DFT results

SnGe₄SeTe₄ [Cm], biaxially strained by +2% in the (010) plane by PET-OMAD-S (machine-learned potential) -> ΔE vs. the undeformed cell 4.645 meV atom⁻¹, average in-plane stress (σxx + σyy)/2 (tensile > 0) 1.360 GPa
BiSn [Fm-3m], under uniaxial strain of +2% in the [110] direction by PBE+D3(BJ) -> ΔE vs. the undeformed cell 1.074 meV atom⁻¹, uniaxial stress (tension positive) 0.572 GPa
PbSrTi₂O₆ [P4mm], under uniaxial strain of +3% in the [110] direction by rVV10 -> ΔE vs. the undeformed cell 7.916 meV atom⁻¹, uniaxial stress (tension positive) 6.847 GPa
Ba2SrPbHf4O12 [I4/mmm], -0.8% uniaxial strain along [100] by r2SCAN -> ΔE vs. the undeformed cell 0.717 meV atom⁻¹, uniaxial stress (tension positive) -2.093 GPa
AgInAsCl [I2₁2₁2₁], biaxially strained by +1% in the (001) plane by optB88-vdW -> ΔE vs. the undeformed cell 0.599 meV atom⁻¹, average in-plane stress (σxx + σyy)/2 (tensile > 0) 0.333 GPa
GeSi₉ [I-4], -2.4% (001) biaxial strain, out-of-plane dimension fixed by GFN1-xTB (tight binding) -> ΔE vs. the undeformed cell 16.15 meV atom⁻¹, average in-plane stress (σxx + σyy)/2 (tensile > 0) -5.192 GPa
ScInGa₂N₄ [Pm], under uniaxial strain of +1.5% in the [100] direction by PBE -> ΔE vs. the undeformed cell 1.647 meV atom⁻¹, uniaxial stress (tension positive) 2.668 GPa
TiTa₂NbC₄ [Cmmm], +2.25% [100]/[001] shear strain by PET-OMat-S (machine-learned potential) -> ΔE vs. the undeformed cell 4.106 meV atom⁻¹, shearing stress (τ) 5.296 GPa
KCuNbN2 [P-4m2], +0.8% biaxial strain in the (100) plane by PET-MAD-S 1.6 (machine-learned potential) -> ΔE vs. the undeformed cell 0.223 meV atom⁻¹, average in-plane stress (σxx + σyy)/2 (tensile > 0) 0.430 GPa
HCrO₂ [Pm], under uniaxial strain of -1.2% in the [001] direction by SevenNet-l3i5 (machine-learned potential) (remark: doubtful) -> ΔE vs. the undeformed cell 0.517 meV atom⁻¹, uniaxial stress (tension positive) -1.513 GPa
wurtzite gallium nitride [P6₃mc], biaxially strained by +2% in the (0001) plane by PET-MAD-S 1.6 (machine-learned potential) -> ΔE vs. the undeformed cell 11.49 meV atom⁻¹, average in-plane stress (σxx + σyy)/2 (tensile > 0) 7.892 GPa
CdZnO₂ [P-4m2], under uniaxial strain of +0.75% in the [100] direction by PBEsol -> ΔE vs. the undeformed cell 0.174 meV atom⁻¹, uniaxial stress (tension positive) 0.568 GPa
Al₂InGaO₆ [P-3m1], under uniaxial strain of +1.5% in the [0001] direction by CHGNet 0.3.0 (machine-learned potential) -> ΔE vs. the undeformed cell 1.863 meV atom⁻¹, uniaxial stress (tension positive) 3.501 GPa
PdNi [P-3m1], biaxially strained by -2% in the (0001) plane by MEAM (force field) -> ΔE vs. the undeformed cell 13.37 meV atom⁻¹, average in-plane stress (σxx + σyy)/2 (tensile > 0) -8.670 GPa
Ta₂NbMoC₄ [Cm], biaxially strained by +2.4% in the (001) plane by PET-OMAD-S (machine-learned potential) -> ΔE vs. the undeformed cell 19.81 meV atom⁻¹, average in-plane stress (σxx + σyy)/2 (tensile > 0) 11.99 GPa
MgZnSn2O6 [R3], +3.6% biaxial strain in the (0001) plane, other dimensions held by PBEsol (remark: doubtful) -> ΔE vs. the undeformed cell 34.88 meV atom⁻¹
CdI2-type hafnium disulfide, +3.38% [1-100]/[11-20] shear strain by optB88-vdW -> ΔE vs. the undeformed cell 4.672 meV atom⁻¹, shearing stress (τ) 1.983 GPa
magnesium iodide, sheet, uniaxial strain of -0.8% in the sheet plane, transverse to the shortest primitive vector by PBEsol -> ΔE vs. the undeformed cell 0.307 meV atom⁻¹, uniaxial stress (tension positive) -0.235 N/m
BaCaTi₂O₆ [P4/mmm], biaxially strained by +4.5% in the (001) plane by PET-MAD-S 1.6 (machine-learned potential) -> ΔE vs. the undeformed cell 49.28 meV atom⁻¹, average in-plane stress (σxx + σyy)/2 (tensile > 0) 13.32 GPa
MgCdHf₂O₆ [R3], +2.25% [0001]/[11-20] shear strain by PBEsol -> ΔE vs. the undeformed cell 0.972 meV atom⁻¹, shearing stress (τ) 1.145 GPa
corundum-type gallium oxide, +1.5% [0001]/[1-100] shear strain by PBEsol -> ΔE vs. the undeformed cell 0.554 meV atom⁻¹, shearing stress (τ) 1.200 GPa
tin monoxide, sheet, ε = +3% along the shortest lattice translation, zero transverse strain by PBEsol -> ΔE vs. the undeformed cell 3.395 meV atom⁻¹, uniaxial stress (tension positive) 1.085 N/m
Fe2CoPd [P4/mmm], -3.6% biaxial strain in the (001) plane, other dimensions held by PET-OMat-S (machine-learned potential) -> ΔE vs. the undeformed cell 33.00 meV atom⁻¹, average in-plane stress (σxx + σyy)/2 (tensile > 0) -4.027 GPa
CdZnSeTe [Pmm2], biaxially strained by -2.4% in the (100) plane by PBEsol -> ΔE vs. the undeformed cell 9.291 meV atom⁻¹, average in-plane stress (σxx + σyy)/2 (tensile > 0) -2.155 GPa